Calculated properties

Formula; Functional; Remark; Migration barrier of the pair of substitutional S and a vacancy on Rh sites (along [1-10]) [eV]; Migration barrier of the pair of substitutional S and a vacancy on Rh sites (along [11-1]) [eV]; Migration barrier of the S interstitial or interstitialcy (along [1-10]) [eV]; Migration barrier of the S interstitial or interstitialcy (along [11-1]) [eV]
S diffusion along the Σ3(112)[1-10] symmetric tilt GB in fcc Rh; GGA-PBEsol; the same calculation in r2SCAN missed its lab check; 0.72; 1.06; 0.86; 2.98